Calculated properties

crystal & system & method & remark & shortest Ge–Ge bond length [Å] & longest Ge–Ge bond length [Å] & Ge–Si bond length to the adsorbate [Å] \\
\hline
clean (100) surface of germanium with p(2×2) ordering of buckled dimers & surface Ge atom (bonded to 3 Ge, and to Si of the adsorbate; 0.5 Å below the adsorbate-free surface's top heavy atom) beside reacted SiHCl3 (split into Cl2HSi (on Ge) and Cl (on Ge)), coverage 0.78 per nm² & r²SCAN+rVV10 & other products may be lower & 2.45 & 2.51 & 2.36 \\